First-principles data

r2SCAN predicts that monoclinic K2Ti5O8N2 (C2/m, no. 12) has a net magnetization of 0.0 Bohr magnetons per atom.

r2SCANh predicts that monoclinic Mg2SnSiP4 (Pm, no. 6) has a net magnetization of 0.0 Bohr magnetons per atom.